Computed values

rigid-ion Morse (force field) gives SnGe3O8 (space group #3) an alloy formation enthalpy from the Pbcn parent compounds SnO2 and GeO2 of 16.38 meV/atom.